DFT results

Mg3InAlO6 in R3m
functional: RPBE
remark: doubtful
direction-averaged hole mass m_h (harmonic mean): 2.286 m_0

monoclinic Al₃AsGaP₃ in #8, biaxially strained by +1% in the (001) plane
functional: DFT (PBE)
direction-averaged hole mass m_h (harmonic mean): 0.270 m_0